Computed values

AgSCO3F3 (R-3), sheet, 1 layer / r2SCAN+D3(BJ) / mean nearest-neighbor separation: 1.517 angstrom / out-of-plane distance between the outermost atoms: 8.546 angstrom / a: 5.127 angstrom
NaP3O8 (C2/m) / HSE06 hybrid DFT / mean atomic volume: 11.5 Å³ per atom
Nb5WC3N3 (P3m1), neutral N vacancy (site 1 of 3), 48-atom cell / r2SCAN meta-GGA / average outward displacement of the defect's nearest neighbors: 0.029 angstrom / max. displacement of host atoms: 0.032 angstrom
Sc2HfCu, (110) film, about 9 Å thick (on the ordered crystal's own axes), with Mn for the outermost Cu / HISS / work function φ: 3.51 eV
Co2CuAgAl4 (C222) / EAM (force field) (remark: doubtful: it relaxed to a cell whose proportions differ from the given one's by over 8%) / mean atomic volume: 14.8 Å³ per atom
TiCuAl2 (P4/mmm) / r2SCAN meta-GGA / a: 2.867 angstrom / unit-cell parameter c: 7.027 angstrom / crystal density: 4.754 g/cm³ / mean nearest-neighbor separation: 2.624 angstrom / mean bond length at the Cu site for 12-fold coordination: 2.663 angstrom
Ta2Mo2C3 (C2/m), (001) slab, 10.4 Å film / DFT (PBEsol) / surface formation energy: 2.54 J m-2
CdHg2S3 (Imm2) / r2SCAN meta-GGA / effective mass of electrons: 0.04 m_e
BaSr2Sc2O6 (I4/mmm) / rigid-ion Morse (force field) / C44: 34.11 GPa / ν_VRH: 0.363 / longitudinal sound speed in the polycrystalline material: 5.487 km s⁻¹ / transverse sound velocity vt of the polycrystalline aggregate: 2.548 km s⁻¹ / Debye temperature from elastic wave velocities: 337.8 K
CoGa2Al6 (Immm), (001) slab, 12.4 Å film / DFT-LDA (remark: doubtful: the k-mesh, or the interpolation on it, may be too coarse) / work function φ: 4.55 eV
Pb4Sn2Mg2Te7S (P1) / DFT (PBEsol) / mean atomic volume: 30.1 Å³ per atom
ScRhAu2 (P4/mmm), Lu substituting for Sc, 1 in 8 / r2SCAN meta-GGA / a: 3.965 angstrom / unit-cell parameter c: 4.238 angstrom / mean dopant-site bond length (CN = 12): 2.898 angstrom / relative change in volume per atom: 0.720 %